[DFT-r2SCAN] LiCuS (space group P4/nmm): average volume per atom = 14 Å3/atom
[DFT-r2SCAN] TlLa2CuO6 (space group P2_1/c): formation enthalpy = -2.2 eV/atom
[r2SCAN+U with independent particles and HSE06's gap] monoclinic perovskite bismuth manganese trioxide (space group C2/c), gap: HSE06, wavelength: 589, thickness: 500: spread in the absorption edge across light polarizations = 0.07 eV, α at λ = 589 nm = 7.86 per μm, photovoltaic efficiency limit for an absorber thickness of 500 nm = 26.9 %, high-frequency dielectric constant ε_∞ in the independent-particle approximation = 7.13
[r2SCAN+rVV10] Cu3PSeS3 (space group P21): average volume per atom = 18 Å3/atom
[DFT-r2SCAN] LaIrGa (space group P-62m), nonmagnetic calculation: formation enthalpy = -0.8 eV/atom
[r2SCAN+rVV10] AgCa2SbSe4 (space group Cmmm): average volume per atom = 25 Å3/atom
[DFT-r2SCAN] TlOsF6 (space group R-3): net magnetic moment μ = 0.0 μB per atom
[r2SCAN+U+rVV10] Cs2LiCrCl6 (space group P-3m1): formation enthalpy = -2.0 eV/atom